DFT results

[PBE0-D3(BJ)] the gas-phase reaction FeBr2 → FeBr + Br: d_reactant(Fe-Br), leaving ligand = 2.271 Å, total Mayer-Wiberg bond order to the leaving ligand = 0.67, relaxed stretching force constant of the bond being broken = 207 N/m, QTAIM charge of the leaving ligand in the reactant = -0.58 e, vertical bond dissociation energy, electronic energy only = 425 kJ mol⁻¹
[PBE0-D3(BJ)] gas-phase reaction FeBr → Fe + Br (remark: a ground state's spin is unsure): d_reactant(Fe-Br), leaving ligand = 2.243 Å, total Mayer-Wiberg bond order to the leaving ligand = 0.81, relaxed stretching force constant of the bond being broken = 188 N/m, QTAIM charge of the leaving ligand in the reactant = -0.56 e, vertical bond dissociation energy, electronic energy only = 301 kJ mol⁻¹